{"formula": "isolated Co adatom on 2 ML of pseudomorphic Rh on Cu(111)", "xc": "transition-state theory on r²SCAN+rVV10", "remark": "not checked against measurements; probably depends on the cell's size; the slab's magnetism may be an artefact; the added element's arrangement is assumed", "jump rate per path in the next-easiest direction after the easiest at 25 °C [s⁻¹]": 1100, "jump rate per path in the next-easiest direction after the easiest at 100 °C [s⁻¹]": 83000, "jump rate per path in the next-easiest direction after the easiest at 250 °C [s⁻¹]": 1.2e+07, "jump rate per path in the next-easiest direction after the easiest at 400 °C [s⁻¹]": 1.9e+08}
{"formula": "a single Zr adatom on bare RuAl(110)", "xc": "transition-state theory on r²SCAN+rVV10 with rev-vdW-DF2's prefactor", "remark": "this method missed its lab check on barriers; the program warned about an electronic state; the slab's magnetism may be an artefact", "jump rate per path in the next-easiest direction after the easiest at 25 °C [s⁻¹]": 5.7e-08, "jump rate per path in the next-easiest direction after the easiest at 100 °C [s⁻¹]": 0.00055, "jump rate per path in the next-easiest direction after the easiest at 250 °C [s⁻¹]": 19, "jump rate per path in the next-easiest direction after the easiest at 400 °C [s⁻¹]": 6100}
{"formula": "isolated O adatom on clean anatase TiO2(101)", "xc": "transition-state theory on HSE06//r²SCAN+rVV10 with r²SCAN+rVV10's prefactor", "remark": "the same calculation in r2SCAN+rVV10 missed its lab check on barriers", "jump rate per path in the next-easiest direction after the easiest at 25 °C [s⁻¹]": 8.6e-17, "jump rate per path in the next-easiest direction after the easiest at 100 °C [s⁻¹]": 6.3e-11, "jump rate per path in the next-easiest direction after the easiest at 250 °C [s⁻¹]": 0.00031, "jump rate per path in the next-easiest direction after the easiest at 400 °C [s⁻¹]": 1.6}